Computed values

When the surface reaction Si$_3$H$_8$* → SiH$_3$SiHSiH$_3$* + H* on silicon-terminated TaSi$_2$(10-12) precovered with 7.9 CH$_3$O/nm² (slab cell with a surface area of 1.53 nm²) is calculated with harmonic transition-state theory on optB88-vdW//rev-vdW-DF2 (remark: the same calculation in rev-vdW-DF2 missed its lab check on clean surfaces' barriers; the surface itself rearranges; the layer rearranges into a lower form than its reference; an adsorbed state may be short-lived; it may split as it lands; the layer has a lower arrangement that the search missed; counts from the reactant's rearranged layer; the top may be too high, as its layer is in a higher form than the reactant's; the search may have missed a lower arrangement of the layer; may include a further rebuilding of the surface; getting through the layer probably has a higher barrier; only an estimate, as no saddle converged; further bonds break past the saddle), the log10 k$_{fwd}$ (s⁻¹) at 200 °C is -8.1, the log10 k$_{fwd}$ (s⁻¹) at 300 °C is -5.0 and the log10 k$_{fwd}$ (s⁻¹) at 400 °C is -2.7.
We ran PBEsol ΔSCF on r²SCAN+rVV10 geometries on a Zr atom (bonded to 4 N, and to O of the surface) of intact adsorbed Zr(NEtMe)4 on amorphous Al$_2$O$_3$ with a surface OH density of 7.2 nm⁻² (areal coverage of 0.45 per square nanometer) (remark: its lab check passed, but had no case like this; one small patch, and a learned potential made the glass; the surface is metastable, as it has a lower form; its calibration, in a metal, may not carry over; at best metastable, as a reacted form is lower; a bond of the surface opens; less sure for a transition metal in a compound) and found that its Zr 3d5/2 BE (vs. E$_{vac}$ of the adsorbate-free surface, one-point calibration to experiment) is 185.60 eV.
We ran r2SCAN meta-GGA on a Si vacancy near the Si$_3$N$_4$/Si(111) interface (d = 7.0 Å into Si from interface 1, 4 bonded Si neighbours) (remark: one site in one model; a nearby site is lower; a lower state of another sort isn't counted; not converged with the cell's size; the same calculation in HSE06 missed its lab check) and found that its defect effective U parameter centered on charge state -1 is 0.36 eV and its defect effective U parameter centered on charge state -2 is 0.41 eV.
When the reaction O-H* + La(iPrCp)3 → O-La(iPrCp)2* + iPrCpH (first ligand exchange) on α-cristobalite SiO$_2$(101) at a hydroxyl coverage of 4.9 nm⁻² (one OH per silanol Si) (A$_{cell}$ = 1.63 nm²) is calculated with HSE06-D3(BJ)//r²SCAN+rVV10 (remark: not checked against measurements), the energy change on reactant adsorption (adsorbed minus separated) is -1.84 eV, the reaction energy from separated reactants to separated products is -0.56 eV, the E(separated products) − E(separated reactants) at the best site found is -1.20 eV, the pre-desorption reaction energy E$_{rxn}$ (vs. separated reactants) is -1.70 eV and the energy change on desorption of the product molecule (adsorbed → gas) is 1.14 eV.
When a C atom (in C11H24N3Zr; bonded to 3 H and N; one of 6 alike) of reacted ZrCp(NMe2)3 (turned into C11H24N3Zr (with H from the slab, on O)) on Si$_{0.5}$Ge$_{0.5}$(100) surface with OH bound to the Si atom and H to the Ge atom of each dimer, on alternating sides of the row (areal coverage of 0.82 per square nanometer) is calculated with r²SCAN ΔSCF on r²SCAN+rVV10 geometries (remark: its lab check passed, but had no case like this; one random arrangement of the alloy; other products may be lower), the C 1s BE (vs. E$_{vac}$ of the adsorbate-free surface, one-point calibration to experiment) is 290.14 eV.
We ran r²SCAN+rVV10 on tetragonal (P42/nmc) HfO2 with Ca on 6.25% of the cation sites and W on 6.25% of the cation sites (stress-free, one quasi-random Hf28Ca2W2O64 cell) (remark: this method missed its lab check; the tetragonal cell is distorted, and is tetragonal only on average) and found that its relative energy with respect to the ferroelectric Pca2_1 phase is 23.5 meV per formula unit.
When atomic Cl adsorbed on Ru/Si-terminated CsCl-type RuSi(110) precovered with 8.2 Cl per nm² (slab cell with a surface area of 0.97 nm²) is calculated with rev-vdW-DF2 (remark: the surface itself rearranges; the layer rearranges into a higher form than its reference, and a lower one may exist; the layer has a lower arrangement that the search missed; the search may have missed a lower arrangement of the layer), the d(Cl_ads–Si_surf), shortest is 2.20 Å and the d(Cl_ads–Ru_surf), shortest is 2.62 Å.
When the H abstraction step Mo((CH$_3$)$_3$CN)2Cl$_2$* → Mo(CH$_3$C(CH$_2$)(CH$_3$)N)((CH$_3$)$_3$CN)Cl$_2$* + H* on molybdenum(110) at an O precoverage of 11.4 nm⁻² (slab cell with a surface area of 1.75 nm²) is calculated with rev-vdW-DF2 (remark: the layer has a lower arrangement that the search missed; the barrier may be too high, as the path starts above the reactants' lowest state; the layer rearranges into a higher form than its reference, and a lower one may exist), the C–H distance in the transition state, breaking bond is 1.57 Å, the ν‡ (magnitude of the imaginary frequency, fixed slab) is 390 cm-1, the net Bader charge of the adsorbate at the transition state is -1.25 e and the ZPE correction to E$_a$,fwd is -0.16 eV.
We ran RPBE//r²SCAN+rVV10 on the etch step *Al + *NH2 + HCl(g) → *Al-Cl + NH3(g) (HCl turning NH2 into NH3; once the site has reacted with 1 HCl) on AlN(10-10) with all top-layer Al and N atoms singly terminated by OH and H, respectively (A$_{cell}$ = 0.93 nm²) (remark: not checked against measurements; other bonds change too; the surface is metastable, as it has a lower form) and found that its ΔE$_r$ for the most favorable site identified (isolated reactants → isolated products) is -0.18 eV.
When one Se atom on free-standing graphene with a six-atom hole (one ring) whose 6 rim atoms are replaced by O is calculated with r²SCAN+rVV10 (remark: r2SCAN+rVV10 missed the one such barrier measured), the saddle-point energy for passage through the sheet relative to the isolated atom is 0.15 eV.
When the reaction Zr(acnac)2* + Hacnac(g) → Zr(acnac)3* + H* (on O) (acnac = 4-iminopent-2-en-2-olate) at a top Zr atom (originally bonded to 6 O) on m-ZrO$_2$(-111), clean surface (1.33 nm² slab cell) is calculated with ωB97M-V//r²SCAN+rVV10 (remark: not checked against measurements; a state may be metastable; crowded by its periodic images; the last uptake includes an O atom's return to its site), the ΔE$_{uptake}$ of the ligand is -0.85 eV.
We ran r2SCAN meta-GGA on an N vacancy with added H near the interface of Si3N4 on the polar faces of Al0.25Ga0.75N (1.2 Å into the amorphous Si3N4 from interface 1, the metal face, (0001), of Al0.25Ga0.75N against Si3N4) (remark: one site in one model; the defect moves or rebonds away from this site; not checked against measurements) and found that its binding energy of H referenced to interstitial H (5.7 Å into the amorphous Si$_3$N$_4$), Fermi energy at the CBM of Al$_{0.25}$Ga$_{0.75}$N, positive = bound is -0.36 eV.
We ran optB86b-vdW on r²SCAN geometries on Cd migration by the vacancy mechanism in NiAl (space group Pm-3m) (on Al's site, paired with a vacancy of Al, rich limits set by the pure elements or spontaneous vacancies, ignoring other compounds) (remark: the same calculation in r2SCAN missed its lab check; an upper bound; diffusion in real samples may be far faster) and found that its Q with thermal equilibrium vacancies (Ni-rich limit) is 2.52 eV and its Q with thermal equilibrium vacancies (Al-rich limit) is 3.58 eV.
We ran r²SCAN+rVV10 on bare GaAs(110) following fluorine adsorption, 22.2 × 10¹⁴ cm⁻² F added (1.35 nm² slab cell) (remark: a rebuilt layer, which a real surface needn't reach; from a provisional projection) and found that its ⟨ICOHP⟩ of intact Ga–As back bonds, before modification, surface Ga sites taking up 5 added F is -5.25 eV and its final-state average ICOHP of the unbroken back bonds to As of surface Ga atoms having 5 added F neighbors is -4.37 eV.
We ran RPBE on rescaled PBEsol geometries on a freestanding 1.91-nm-diameter nanowire oriented along the [110] direction of cubic cobalt monoaluminide (space group Pm-3m) (102 atoms per unit cell, composition Al$_{51}$Co$_{51}$) (remark: not checked against measurements) and found that its energy per atom relative to the bulk crystal at 0 K is 0.359 eV per atom and its excess energy normalized by the nominal surface area at 0 K is 2.36 J/m2.
We ran r2SCAN meta-GGA on an O atom (bonded to 2 In and 2 Zn; 2.70 Å from the defect) (the higher in shift of 2 such) at an O vacancy with one H 4.6 Å away (charge -1; as H on metal; the missing O was bonded to 3 In and 1 Zn; the metals nearest to the vacant site are In at 1.7 Å, In at 2.3 Å, In at 2.5 Å, In at 2.5 Å and Zn at 3.5 Å) in amorphous In-Zn oxide (In:Zn = 1:1) (remark: not checked against measurements; a learned potential made the glass; it may ionize in a larger cell; metals trap two of the electrons, and in HSE06 such forms are almost never as stable as charge +1; without the cell's charged background, about 0.2 eV higher per unit of positive charge; with the core hole its sign may differ) and found that its O 1s BE shift (initial state only) vs. mean O BE of the defect-free film is 0.02 eV and its initial-state ΔBE(O 1s) vs. the same atom without the defect is -0.08 eV.